Formula & Symmetry & Functional & Volume [Å³ per atom] \\
\hline
Sr3Nb4O12 & Pnma & r2SCAN meta-GGA & 13.4 \\